Computed values

Q: What does vdW-DF-cx give for Mo₂PS₂ (space group R-3m, no. 166) (remark: doubtful: it includes the strain energy of another functional's geometry)?
A: The formation energy from the elements is -0.62 eV atom⁻¹.

Task: estimate the DFT-r2SCAN result for ordered AlP₀.₂₅As₀.₅Sb₀.₂₅ (space group Cm, no. 8).
Answer: formation energy from the elements -0.53 eV atom⁻¹